Simulation summary

* amorphous HfO2 with 6.7 OH/nm², reaction O-H* + LaCp3 → O-La(C5H5)2* + CpH (LaCp3 = tris(cyclopentadienyl)lanthanum) at a full inhibitor layer of aniline (bound by aniline + OH* → C6H6N* + H2O; 4.2 per nm²), less one molecule per cell,, 1.19 nm² cell, gas at 10 Pa: transition-state theory on r2SCAN+rVV10 (remark: not checked against measurements; a surface atom is drawn up, over an unknown barrier; an unconfirmed saddle; one patch of a glass that a learned potential made; with estimated vibrations) log10 of the net rate per site in s⁻¹, ignoring competing reactions (150 °C) -14.3, log10 of the net rate per site in s⁻¹, ignoring competing reactions (250 °C) -12.0, log10 of the net rate per site in s⁻¹, ignoring competing reactions (350 °C) -10.4